According to r2SCAN+rVV10, SiH2(NHtBu)2 adsorbed on bare MgO(100) (molecular adsorption, coverage 0.71 nm⁻²) (remark: not checked against measurements) has an energy of adsorption, negative when adsorption is favorable of -1.74 eV.